First-principles data

- NbVI6 [P-31m, No. 162], +0.75% uniaxial strain along [11-20]: PBEsol+DMFT calculated energy gap 0.00 eV
- Na2SeS [P63mc], +1.6% biaxial strain in the (10-10) plane: DFT-r2SCAN calculated energy gap 1.06 eV
- CdZn2STe2 [C222, No. 21], -2% biaxial strain in the (001) plane: HSE12 calculated minimum direct energy gap 1.054 eV
- SnSi6C3Ge4 [Cm], -1.5% uniaxial strain along [100]: DFT-PBEsol lattice parameter a 10.79 Å, unit-cell edge length b 3.189 Å, c 13.17 Å, calculated density 4.520 g/cm³, average nearest-neighbor distance 2.128 Å, minimum distance from Ge to its nearest neighbors 2.299 Å